- LaFe2Ga (P63/mmc): PBEsol shear modulus (VRH average) 35.64 GPa, VRH-averaged elastic modulus E 95.37 GPa, second-order elastic constant C11 189.3 GPa, second-order elastic constant C12 69.36 GPa, second-order elastic constant C13 69.99 GPa, second-order elastic constant C33 113.0 GPa